DFT results

Formula	Symmetry	System	Method	Result
BiSbSe3	R3m	sheet, 1 layer	PET-OMat-S+D3(BJ) (machine-learned potential)	cleavage energy 0.37 J/m2
CdZn4S4Te	R3m	(010) surface, 8.0 Å film	PBE	surface energy 0.22 J/m2